Calculated properties

Na₄Ni₃Pd₃ in Cm / PET-OMat-S (machine-learned potential) / G_VRH: 21.46 GPa / Young's modulus E in the Hill approximation: 56.29 GPa / ω_max(Γ) of the simulation cell: 281.0 cm-1 / ΔH_mix relative to Na₂Pd₃ (Immm) and Na₂Ni₃ (Immm): -12.06 meV/atom / ν_VRH: 0.312 / polycrystalline longitudinal sound velocity: 3.934 km s⁻¹
Cd₅Ag in P6̄m2 / GGA-PBEsol / G_VRH: 19.83 GPa / Young's modulus E in the Hill approximation: 54.45 GPa / C11: 87.25 GPa / C12: 57.42 GPa / C13: 64.50 GPa / C33: 99.74 GPa
CoAg₃Zn₄ in P4/mmm / SevenNet-l3i5 (machine-learned potential) / G_VRH: 15.89 GPa / Young's modulus E in the Hill approximation: 45.34 GPa / C11: 121.6 GPa / C12: 92.93 GPa / C13: 96.85 GPa / C33: 110.9 GPa
Ca₂PI in P3̄m1 / PET-OMat-S (machine-learned potential) / G_VRH: 11.85 GPa / Young's modulus E in the Hill approximation: 31.47 GPa / C11: 65.29 GPa / C12: 19.73 GPa / C13: 8.17 GPa / C33: 71.98 GPa
CdHgZn₂Te₃Se in Cm / GGA-PBEsol / G_VRH: 18.42 GPa / Young's modulus E in the Hill approximation: 48.97 GPa / ω_max(Γ) of the simulation cell: 185.4 cm-1 / ΔH_mix relative to CdHgZn₂Se₄ (P4̄2m) and CdHgZn₂Te₄ (P4̄2m): 11.72 meV/atom / ν_VRH: 0.329 / polycrystalline longitudinal sound velocity: 3.369 km s⁻¹
Sn₃PbSi₂ in Imm2 / PET-OMAD-S (machine-learned potential) / G_VRH: 19.64 GPa / Young's modulus E in the Hill approximation: 51.70 GPa / ν_VRH: 0.316 / polycrystalline longitudinal sound velocity: 3.593 km s⁻¹ / speed of sound (shear waves, polycrystal): 1.862 km s⁻¹ / Debye temperature (elastic): 199.1 K
MgSc2Al in Fm-3m / PET-OMAD-S (machine-learned potential) / G_VRH: 37.67 GPa / Young's modulus E in the Hill approximation: 93.72 GPa / C11: 79.78 GPa / C12: 51.58 GPa / C44: 70.92 GPa / ν_VRH: 0.244
In₄NP₂As in Cm / MACE-MPA-0 (machine-learned potential) / G_VRH: 27.23 GPa / Young's modulus E in the Hill approximation: 72.35 GPa / ν_VRH: 0.329 / H_V (empirical estimate): 4.111 GPa / polycrystalline longitudinal sound velocity: 4.491 km s⁻¹ / speed of sound (shear waves, polycrystal): 2.269 km s⁻¹
Ga3B2P5 in Imm2 / GGA-PBEsol / G_VRH: 75.78 GPa / Young's modulus E in the Hill approximation: 183.9 GPa / ω_max(Γ) of the simulation cell: 691.5 cm-1 / ν_VRH: 0.213 / H_V (empirical estimate): 11.44 GPa / polycrystalline longitudinal sound velocity: 7.267 km s⁻¹
GdScO₂ in R3̄m / SevenNet-l3i5 (machine-learned potential) / G_VRH: 36.68 GPa / Young's modulus E in the Hill approximation: 96.81 GPa / C11: 144.7 GPa / C12: 64.95 GPa / C13: 53.31 GPa / C33: 172.8 GPa
SrLaIr2P2 in P-3m1 / PET-MAD-S 1.6 (machine-learned potential) / G_VRH: 31.05 GPa / Young's modulus E in the Hill approximation: 84.34 GPa / C11: 167.5 GPa / C12: 107.6 GPa / C13: 60.74 GPa / C33: 125.4 GPa
Mg₂Zn₃CdO₆ in P1 / MACE-MPA-0+D3(BJ) (machine-learned potential) / G_VRH: 36.10 GPa / Young's modulus E in the Hill approximation: 98.48 GPa / ω_max(Γ) of the simulation cell: 543.0 cm-1 / ΔH_mix relative to MgZn₂O₃ (Cc) and MgCd₂O₃ (Cc): 10.31 meV/atom / ν_VRH: 0.364 / polycrystalline longitudinal sound velocity: 5.843 km s⁻¹
Nb₂TiC₃ in Immm / PET-MAD-S 1.6 (machine-learned potential) / G_VRH: 180.8 GPa / Young's modulus E in the Hill approximation: 436.8 GPa / ν_VRH: 0.208 / polycrystalline longitudinal sound velocity: 8.468 km s⁻¹ / speed of sound (shear waves, polycrystal): 5.141 km s⁻¹ / Debye temperature (elastic): 762.4 K
LiSrAs in P6̄m2 / SevenNet-l3i5 (machine-learned potential) / G_VRH: 24.00 GPa / Young's modulus E in the Hill approximation: 60.34 GPa / C11: 84.88 GPa / C12: 32.26 GPa / C13: 14.67 GPa / C33: 81.97 GPa
HgZn₄S₃Te₂ in Imm2 / Stillinger-Weber (force field) / G_VRH: 26.05 GPa / Young's modulus E in the Hill approximation: 70.66 GPa / ν_VRH: 0.356 / polycrystalline longitudinal sound velocity: 4.570 km s⁻¹ / speed of sound (shear waves, polycrystal): 2.160 km s⁻¹ / Debye temperature (elastic): 250.2 K
Cs₂SiGeH₆ in Pm / MACE-MPA-0+D3(BJ) (machine-learned potential) (remark: doubtful: it relaxed to a cell whose proportions differ from the given one's by over 8%) / G_VRH: 6.26 GPa / Young's modulus E in the Hill approximation: 16.39 GPa / ν_VRH: 0.309 / polycrystalline longitudinal sound velocity: 2.704 km s⁻¹ / speed of sound (shear waves, polycrystal): 1.420 km s⁻¹ / Debye temperature (elastic): 174.4 K